Computed values

amorphous In-Ga-Zn oxide (In:Ga:Zn = 1:2:1), Zn atom (neighbours O at 1.90, 1.93, 2.01 and 2.13 Å; nearest metal Ga at 2.96 Å; 6.19 Å from the defect) at an O vacancy holding one H (charge 0; as H on metal; the missing O was bonded to 1 In and 2 Ga; nearest metals Ga at 1.8 Å, Ga at 2.3 Å, Ga at 3.1 Å, In at 3.4 Å and Ga at 3.5 Å); LAK on r2SCAN geometries (remark: not checked against measurements; a learned potential made the glass; the isotropic part lacks core polarization; this form is never the stable one in HSE06); Fermi contact term a_iso for ⁶⁷Zn 10.9 MHz; principal value of A(⁶⁷Zn) with the smallest magnitude 9.6 MHz; ⁶⁷Zn HFC tensor principal value of intermediate magnitude 10.4 MHz; ⁶⁷Zn hyperfine coupling Azz (largest-magnitude principal value) 12.6 MHz